First-principles data

SiMe2(NMe2)2 adsorbed on bare cubic TaN(100), distorted, coverage 0.65 per nm², intact by r²SCAN+rVV10 (remark: partly dissociated, with a bond stretched by over 18%; the thin slab distorts; the surface is metastable, as it has a lower form) -> shortest bond from adsorbate C to surface Ta 2.81 Å, shortest bond from adsorbate N to surface Ta 2.29 Å, shortest bond from adsorbate H to surface Ta 2.27 Å, shortest bond from adsorbate Si to surface N 1.78 Å, largest change in Si-N bond length on adsorption 0.338 Å, largest change in Si-C bond length on adsorption 0.029 Å